{"formula": "free-standing (101) slab of polar orthorhombic (Pca21) Hf0.5Zr0.5O2 with 8 cation layers", "case": "polar axis c, Hf and Zr in alternate planes, with 2 × (F⁻ added on the positive face and O replaced by F on the negative face) per 37 Å² cell", "xc": "r2SCAN+rVV10", "remark": "not checked against measurements; it may have no barrier to the lower form; only metastable", "mean bond length of F bound to 3 cations (inside the film) [Å]": 2.27, "mean Bader charge of F bound to 3 cations (inside the film) [e]": -0.81}